{"compound": "clean (0001) surface of Ru", "system": "reaction Me* → CH2* + H* (ligand's decomposition on a metal; following CH4 → Me* + H), 1.01 nm² cell", "method": "rev-vdW-DF2//r2SCAN+rVV10", "remark": "not checked against measurements", "reaction energy [eV]": -0.16}
{"compound": "decomposition of adsorbed CH2CH to adsorbed CH2 and adsorbed CH on the Mo(111) surface", "method": "r2SCAN+rVV10//rev-vdW-DF2", "remark": "not checked against measurements", "energy of reaction with all species adsorbed separately [eV]": -0.23}